DFT results

orthorhombic PdTa2O6 [Cmmm]
functional: SevenNet-0 (machine-learned potential)
wavenumber of the lowest-lying optical phonon at the Brillouin zone centre (negative if imaginary): -105.9 cm⁻¹

Sc4NO3 [Pm-3m]
functional: PBEsol
wavenumber of the lowest-lying optical phonon at the Brillouin zone centre (negative if imaginary): 222.7 cm⁻¹

NaNbO2 [P-6m2]
functional: MACE-MPA-0 (machine-learned potential)
wavenumber of the lowest-lying optical phonon at the Brillouin zone centre (negative if imaginary): 126.4 cm⁻¹

monoclinic ordered In0.2Ga0.8As [Cm]
functional: GFN1-xTB (tight binding)
wavenumber of the lowest-lying optical phonon at the Brillouin zone centre (negative if imaginary): 37.13 cm⁻¹

hexagonal Fe2Pt7 [P-62m]
functional: EAM (force field)
wavenumber of the lowest-lying optical phonon at the Brillouin zone centre (negative if imaginary): 17.52 cm⁻¹

orthorhombic Cs4Li2PBi [Amm2]
functional: PBEsol
wavenumber of the lowest-lying optical phonon at the Brillouin zone centre (negative if imaginary): 34.44 cm⁻¹
absorption edge at α = 10 μm⁻¹: 1.705 eV
reflectance (589 nm): 37.35 %
refractive index at 589 nm: 3.432
absorption index k at 589 nm: 1.506
refractive index at 193 nm: 1.011

monoclinic HfSi6C3Ge4 [Cm]
functional: SevenNet-0 (machine-learned potential)
wavenumber of the lowest-lying optical phonon at the Brillouin zone centre (negative if imaginary): 40.42 cm⁻¹

tetragonal Sc2FeAl4Si2 [I4/mmm]
functional: PBEsol
wavenumber of the lowest-lying optical phonon at the Brillouin zone centre (negative if imaginary): 118.3 cm⁻¹

orthorhombic ordered Sc0.6In0.4N [Immm]
functional: SevenNet-0 (machine-learned potential)
wavenumber of the lowest-lying optical phonon at the Brillouin zone centre (negative if imaginary): 110.8 cm⁻¹

TeAsBr [P21/m]
functional: PET-OMat-S+D3(BJ) (machine-learned potential)
wavenumber of the lowest-lying optical phonon at the Brillouin zone centre (negative if imaginary): 57.30 cm⁻¹

Y3FeAl5 [P-62m]
functional: SevenNet-l3i5 (machine-learned potential)
remark: not the ground state
wavenumber of the lowest-lying optical phonon at the Brillouin zone centre (negative if imaginary): 95.50 cm⁻¹

monoclinic VSn3S6Se2 [C2]
functional: SevenNet-l3i5 (machine-learned potential)
wavenumber of the lowest-lying optical phonon at the Brillouin zone centre (negative if imaginary): 43.49 cm⁻¹

tetragonal K2ZrF4Br2 [I4/mmm]
functional: SevenNet-0 (machine-learned potential)
wavenumber of the lowest-lying optical phonon at the Brillouin zone centre (negative if imaginary): 39.82 cm⁻¹

tetragonal V3NbRu2 [P4/mmm]
functional: r2SCAN
wavenumber of the lowest-lying optical phonon at the Brillouin zone centre (negative if imaginary): 75.34 cm⁻¹

V2Ir [I4/mmm]
functional: HSE06
wavenumber of the lowest-lying optical phonon at the Brillouin zone centre (negative if imaginary): 188.2 cm⁻¹

tetragonal Cr10FeCo [I4/mmm]
functional: SevenNet-0 (machine-learned potential)
wavenumber of the lowest-lying optical phonon at the Brillouin zone centre (negative if imaginary): -66.16 cm⁻¹

orthorhombic LuWO4 [Cmmm]
functional: PBEsol
wavenumber of the lowest-lying optical phonon at the Brillouin zone centre (negative if imaginary): 52.34 cm⁻¹

tetragonal SrNa2S2 [I4/mmm]
functional: PBEsol
wavenumber of the lowest-lying optical phonon at the Brillouin zone centre (negative if imaginary): 26.54 cm⁻¹
⟨ε_∞⟩: 4.833
orientationally averaged refractive index in the long-wavelength limit: 2.198
birefringence (n_e − n_o): 0.073

trigonal Cd3Hg3S2Te4 [P3m1]
functional: PBEsol
wavenumber of the lowest-lying optical phonon at the Brillouin zone centre (negative if imaginary): 17.88 cm⁻¹

Zn4STe3 [P3m1]
functional: Stillinger-Weber (force field)
wavenumber of the lowest-lying optical phonon at the Brillouin zone centre (negative if imaginary): 45.07 cm⁻¹

rhombohedral BiSb2Te4 [R-3m]
functional: LDA
wavenumber of the lowest-lying optical phonon at the Brillouin zone centre (negative if imaginary): 46.63 cm⁻¹

tetragonal Ba2TaSnO6 [P4/mmm]
functional: PBEsol
wavenumber of the lowest-lying optical phonon at the Brillouin zone centre (negative if imaginary): -36.29 cm⁻¹

orthorhombic BaAgNaSe2 [Cmme]
functional: PBEsol
wavenumber of the lowest-lying optical phonon at the Brillouin zone centre (negative if imaginary): -103.2 cm⁻¹

monoclinic ordered Sr0.2Ba0.8O [C2/m]
functional: MACE-MPA-0 (machine-learned potential)
wavenumber of the lowest-lying optical phonon at the Brillouin zone centre (negative if imaginary): 61.11 cm⁻¹